Calculated properties

compound	symmetry	system	functional	remark	Si 2p core-level shift relative to the perfect crystal [eV]
diamond cubic Si	Fd-3m, no. 227	complex of a substitutional Ge dopant and a substitutional Te dopant, charge +2, atom: Si with 3 Si at 2.34 to 2.35 Å and 1 Te at 2.62 Å, 2.6 Å from the defect	HSE06 ΔSCF on r2SCAN geometries	such values missed their lab check; one k-point can split like atoms by about 0.3 eV; the frozen core may make Si's shifts 10 to 20% too large	1.33